DFT results

TiNi2Si2O8 in P21/c, #14, element: Li / the filling of voids (a learned potential's choice of filling) / Li atoms taken up per formula unit: 0.5
anatase (titanium dioxide), element: Li / the filling of voids (r2SCAN) / Li atoms taken up per formula unit: 1